- MoBaO3 [Pn-3, #201]: r2SCAN meta-GGA crystal density 6.42 g cm⁻³, E_compound − E_competing phases 161 meV/atom, cohesive energy of the solid 5.72 eV atom⁻¹, Fermi-level density of states 0.12 per eV per atom [experimental value: MoBaO3 (cubic perovskite, Pm-3m): density 7.08 g/cm³ (theoretical density)]
- Ta3AlN6 [R-3, #148]: r2SCAN+rVV10 crystal density 9.93 g cm⁻³, E_compound − E_competing phases 37 meV/atom, cohesive energy of the solid 7.10 eV atom⁻¹
- Li5BiO [P4/mmm]: r2SCAN meta-GGA crystal density 3.57 g cm⁻³, E_compound − E_competing phases 157 meV/atom, cohesive energy of the solid 2.91 eV atom⁻¹, Fermi-level density of states 0.01 per eV per atom
- As16O41 [C2, #5]: r2SCAN meta-GGA crystal density 4.39 g cm⁻³, E_compound − E_competing phases 40 meV/atom, cohesive energy of the solid 3.95 eV atom⁻¹
- Fe3Mo2Si [P6_3/mmc, #194]: r2SCAN meta-GGA crystal density 8.44 g cm⁻³, E_compound − E_competing phases 23 meV/atom, cohesive energy of the solid 5.17 eV atom⁻¹, Fermi-level density of states 0.50 per eV per atom
- V2CrO7 [I-4m2, #119]: r2SCAN meta-GGA crystal density 3.99 g cm⁻³, E_compound − E_competing phases 153 meV/atom, cohesive energy of the solid 5.51 eV atom⁻¹, Fermi-level density of states 0.10 per eV per atom
- NiPd7 [Fm-3m]: r2SCAN meta-GGA crystal density 11.48 g cm⁻³, E_compound − E_competing phases 29 meV/atom, Fermi-level density of states 1.36 per eV per atom
- GaSi2Sb [P-421m]: r2SCAN+rVV10 crystal density 4.30 g cm⁻³, E_compound − E_competing phases 72 meV/atom, cohesive energy of the solid 3.90 eV atom⁻¹, Fermi-level density of states 0.02 per eV per atom
- ZrCuSbO5 [Pc, #7]: r2SCAN+rVV10 crystal density 6.45 g cm⁻³, E_compound − E_competing phases 58 meV/atom, cohesive energy of the solid 5.56 eV atom⁻¹
- HfScYSe5 [Cmc2_1, #36]: r2SCAN+rVV10 crystal density 6.06 g cm⁻³, E_compound − E_competing phases 47 meV/atom, cohesive energy of the solid 5.43 eV atom⁻¹
- WNbS5 [Pm, #6]: r2SCAN+rVV10 crystal density 5.40 g cm⁻³, E_compound − E_competing phases 36 meV/atom, cohesive energy of the solid 5.28 eV atom⁻¹, Fermi-level density of states 0.09 per eV per atom
- Cr2La2B3 [C2/m, #12]: r2SCAN meta-GGA crystal density 5.34 g cm⁻³, E_compound − E_competing phases 196 meV/atom, cohesive energy of the solid 4.93 eV atom⁻¹, Fermi-level density of states 0.52 per eV per atom
- Cu2ZnAs2 [R-3m]: r2SCAN+rVV10 crystal density 6.40 g cm⁻³, E_compound − E_competing phases 57 meV/atom, cohesive energy of the solid 3.28 eV atom⁻¹, Fermi-level density of states 0.28 per eV per atom
- Ru3Ta2 [P2/m, #10]: r2SCAN meta-GGA crystal density 14.35 g cm⁻³, E_compound − E_competing phases 13 meV/atom, cohesive energy of the solid 7.37 eV atom⁻¹, Fermi-level density of states 0.44 per eV per atom
- AlGaPtO5 [C2/m, #12]: r2SCAN meta-GGA crystal density 6.68 g cm⁻³, E_compound − E_competing phases 28 meV/atom, cohesive energy of the solid 5.18 eV atom⁻¹
- Rb6Ti7Te14 [R3]: r2SCAN meta-GGA crystal density 4.97 g cm⁻³, E_compound − E_competing phases 42 meV/atom, cohesive energy of the solid 3.56 eV atom⁻¹
- InGe3N5 [Pna21]: r2SCAN meta-GGA crystal density 5.58 g cm⁻³, E_compound − E_competing phases 32 meV/atom, cohesive energy of the solid 4.34 eV atom⁻¹
- ZrCr2MgTe5 [P6_3mc, #186]: r2SCAN+rVV10 crystal density 6.10 g cm⁻³, E_compound − E_competing phases 85 meV/atom, cohesive energy of the solid 3.76 eV atom⁻¹, Fermi-level density of states 0.48 per eV per atom
- SnPd3O5 [P1, #1]: r2SCAN+rVV10 crystal density 6.88 g cm⁻³, E_compound − E_competing phases 300 meV/atom, cohesive energy of the solid 4.21 eV atom⁻¹
- Mo3Sr4O10 [I4/mmm, #139]: r2SCAN meta-GGA crystal density 5.87 g cm⁻³, E_compound − E_competing phases -1 meV/atom, cohesive energy of the solid 5.77 eV atom⁻¹, Fermi-level density of states 0.17 per eV per atom
- Sn3Ga2Sr [Cmcm, #63]: r2SCAN meta-GGA crystal density 5.62 g cm⁻³, E_compound − E_competing phases 91 meV/atom, cohesive energy of the solid 3.14 eV atom⁻¹, Fermi-level density of states 0.17 per eV per atom
- Ga2SbAs [I-42d, #122]: r2SCAN+rVV10 crystal density 5.51 g cm⁻³, E_compound − E_competing phases 17 meV/atom, cohesive energy of the solid 3.29 eV atom⁻¹
- Pb5O4 [P4/nmm, #129]: r2SCAN+rVV10 crystal density 9.64 g cm⁻³, E_compound − E_competing phases 13 meV/atom, cohesive energy of the solid 4.11 eV atom⁻¹, Fermi-level density of states 0.05 per eV per atom
- polar orthorhombic hafnium dioxide [Pca2_1, #29]: r2SCAN meta-GGA crystal density 10.47 g cm⁻³, E_compound − E_competing phases 20 meV/atom, cohesive energy of the solid 7.80 eV atom⁻¹ [experimental value: HfO2 (phase not stated): density 10.2 g/cm³, cohesive energy 7.815 eV per atom (heats of formation)]
- Ca3NbO5 [C2/m]: r2SCAN meta-GGA crystal density 3.77 g cm⁻³, E_compound − E_competing phases 132 meV/atom, cohesive energy of the solid 6.03 eV atom⁻¹
- InNi3P5 [P2_1, #4]: r2SCAN+rVV10 crystal density 5.21 g cm⁻³, E_compound − E_competing phases 126 meV/atom, cohesive energy of the solid 4.23 eV atom⁻¹, Fermi-level density of states 0.35 per eV per atom
- Co8MgCu3O16 [C222, #21]: r2SCAN+U crystal density 6.02 g cm⁻³, E_compound − E_competing phases 4 meV/atom
- iron dioxide (FeO2) [C2/m, #12]: r2SCAN meta-GGA crystal density 4.38 g cm⁻³, E_compound − E_competing phases 159 meV/atom, cohesive energy of the solid 4.71 eV atom⁻¹
- AlGdO2 [P-3, #147]: r2SCAN meta-GGA crystal density 7.19 g cm⁻³, E_compound − E_competing phases 94 meV/atom, cohesive energy of the solid 6.33 eV atom⁻¹, Fermi-level density of states 0.09 per eV per atom
- NiFeVO4 [Imma]: r2SCAN+U crystal density 5.19 g cm⁻³
- Cr2SrLi2Se5 [P2_1/m, #11]: r2SCAN meta-GGA crystal density 4.75 g cm⁻³, E_compound − E_competing phases 63 meV/atom, cohesive energy of the solid 3.76 eV atom⁻¹
- V2P [Amm2]: r2SCAN meta-GGA crystal density 5.87 g cm⁻³, E_compound − E_competing phases 16 meV/atom, cohesive energy of the solid 5.10 eV atom⁻¹, Fermi-level density of states 0.63 per eV per atom